Simulation summary

Q: What does DFT (PBEsol) give for the band of the C-H stretch of CH2 bonded to C and N (the lower in wavenumber of 2 such; one mode per cell) at the reacting site after the step O-H* + O-Hf(NEtMe)3* → (O)2Hf(NEtMe)2* + HNEtMe (earlier: Hf(NEtMe)4 binds at O-H and loses NEtMe as HNEtMe) on amorphous SiO2 with 4.1 OH/nm² (supercell cross-section 1.5 nm²) (remark: not checked against measurements; one small patch, and a learned potential made the glass; the product may have lower forms; rough, from few k-points)?
A: The per-cell infrared absorption intensity summed over x and y in the surface plane is 30 km/mol.

Task: estimate the r2SCAN+rVV10 result for the band of the rock of SiH3 bonded to Si (2 modes per cell) at the reacting site after the step Si2H6(g) → Si2H5* + H* (at two bonded surface atoms (bare Ge and bare Ge)) on otherwise H-covered Si(110) (1.3 nm² cell) (remark: not checked against measurements; this method's intensities are noisy on Si and Ge, and weak ones by twofold or more; the product may have lower forms).
Answer: integrated IR absorption intensity per cell, polarised along the surface normal 9.3 km/mol